When an O vacancy with added S (charge 0; 1.5 Å into the amorphous InGaZnO4 from the interface; nearest its centre are S at 0.0 Å, In at 2.5 Å and In at 2.5 Å) in a stack of amorphous SiO2 film on amorphous InGaZnO4 is calculated with PBEsol on HSE06 geometries (remark: atoms' shifts narrowly missed their lab check; one small model of the interface), the defect-induced In 3d BE shift without final-state effects (mean of 2 atoms 2.5 Å from the defect center) is 0.23 eV, the defect-induced Zn 2p BE shift in the initial-state approximation (one atom, 2.6 Å from the defect center) is 0.05 eV, the defect-induced In 3d BE shift in the initial-state approximation (one atom, 2.6 Å from the defect center) is 0.12 eV, the defect-induced O 1s BE shift in the initial-state approximation (one atom, 2.9 Å from the defect center) is -0.08 eV, the defect-induced O 1s BE shift in the initial-state approximation (one atom, 3.0 Å from the defect center) is -0.21 eV and the defect-induced O 1s BE shift in the initial-state approximation (one atom, 3.1 Å from the defect center) is -0.04 eV. We ran PBEsol on HSE06 geometries on interstitial H (charge +1; 2.1 Å into the amorphous In2O3 from the interface; nearest its centre are H at 0.0 Å, O at 1.0 Å and O at 2.0 Å) in a stack of amorphous HfO2 film on amorphous In2O3 (remark: atoms' shifts narrowly missed their lab check; one small model of the interface) and found that its defect-induced In 3d BE shift in the initial-state approximation (one atom, 3.3 Å from the defect center) is 0.18 eV, its initial-state contribution to the defect-induced O 1s binding-energy shift ΔE_B of an individual atom 3.4 Å from the defect center (algebraically lower of 2 distinct shifts at that distance) is 0.03 eV, its initial-state O 1s core-level shift (CLS) in binding energy due to the defect for a single atom at 3.4 Å from its centre (higher in value of 2 inequivalent sites there) is 0.13 eV and its defect-induced O 1s BE shift in the initial-state approximation (one atom, 3.7 Å from the defect center) is 0.32 eV. When interstitial H (charge +1; 2.1 Å into the amorphous InGaZn4O7 from the interface; nearest its centre are H at 0.0 Å, O at 1.0 Å and O at 2.4 Å) in a stack of amorphous Al2O3 on amorphous InGaZn4O7 is calculated with PBEsol on HSE06 geometries (remark: atoms' shifts narrowly missed their lab check; one small model of the interface), the defect-induced In 3d BE shift in the initial-state approximation (one atom, 2.6 Å from the defect center) is 0.41 eV, the defect-induced In 3d BE shift in the initial-state approximation (one atom, 2.7 Å from the defect center) is 0.42 eV, the defect-induced Al 2p BE shift in the initial-state approximation (one atom, 2.9 Å from the defect center) is 0.29 eV, the initial-state contribution to the defect-induced O 1s binding-energy shift ΔE_B of an individual atom 2.9 Å from the defect center (algebraically lower of 2 distinct shifts at that distance) is 0.17 eV, the initial-state O 1s core-level shift (CLS) in binding energy due to the defect for a single atom at 2.9 Å from its centre (higher in value of 2 inequivalent sites there) is 0.28 eV and the initial-state contribution to the defect-induced O 1s binding-energy shift ΔE_B of an individual atom 3.0 Å from the defect center (algebraically lower of 2 distinct shifts at that distance) is 0.21 eV.